Calculated properties

Task: estimate the PET-MAD (on structures that it relaxed, not DFT) result for a (1 0 0)-oriented surface of monoclinic Mg5Ni3Si4 (Pm, #6).
Answer: energy barrier for dissociating gaseous H2 on the surface from a machine learning force field (MLFF), with structures optimised by the same model 0.69 eV